First-principles data

Y2O3(111) (bixbyite, clean surface), surface Y atom (bonded to 5 O, and to Cl of the adsorbate; 1.1 Å below the adsorbate-free surface's top heavy atom) beside reacted MoO2Cl2 (split into ClMoO2 (on O and Y) and Cl (on Y)), at a coverage of 0.52/nm² by HSE06 ΔSCF on r2SCAN+rVV10 geometries (remark: its lab check passed, but had no case like this; its calibration, in a metal, may not carry over; other products may be lower; less sure for a transition metal in a compound) => Y 3d5/2 core ionization energy (relative to the vacuum level of the surface with no adsorbate, calibrated using one experimental peak) 161.64 eV
α-cristobalite SiO2(101) with 4.9 single silanols per nm², Y atom (bonded to 15 C, and to O of the surface) of intact adsorbed Y(MeCp)3, coverage 0.61 per nm² by PBEsol ΔSCF on r2SCAN+rVV10 geometries (remark: its lab check passed, but had no case like this; its calibration, in a metal, may not carry over; less sure for a transition metal in a compound) => Y 3d5/2 core ionization energy (relative to the vacuum level of the surface with no adsorbate, calibrated using one experimental peak) 161.84 eV